Computed values

Al3Zr in I4/mmm, interstitial F next to a vacancy of Zr, D023 structure
functional: r2SCAN
remark: not checked against measurements
formation energy above that of the most favorable F site, at the Al-rich extreme where the formation energy of a native defect falls to zero: 0.00 eV
formation energy above that of the most favorable F site, at the Zr-rich extreme where the formation energy of a native defect falls to zero: 1.50 eV
formation energy relative to the most stable F site, at the midpoint of the chemical potential range: 0.10 eV

CH₃CHOH/Ir(111) (methylcyclopentadienyl precoverage 1.9 nm⁻²), A = 1.61 nm²
functional: r²SCAN+rVV10//rev-vdW-DF2
remark: the same calculation in rev-vdW-DF2 missed its lab check on clean surfaces
reaction energy to form it from the gases CH₄, H₂O and H₂: 1.31 eV